hydrolysis of the Si–O bond of SiH3-OH in aqueous solution, 3 further explicit waters, in pure water, an alternative to the lowest path found, direct path with no adduct by r²SCAN-D4/SMD//B3LYP-D4 (remark: this method missed its lab check) → Gibbs energy barrier at 25 °C (largest rise from the reactants or any minimum reached first) 77.2 kJ/mol